Computed values

Pb<sub>2</sub>TiS<sub>6</sub> (space group P-3m1), N incorporated on the S sublattice (N<sub>S</sub>) (site 1 of 3), dopant: N, 16.7% by PBEsol (remark: doubtful: the moment doesn't fit the electron count, so bands are partly filled on this k-mesh) → net spin moment of the cell 0.891 μB, largest spin moment on one atom 0.446 μB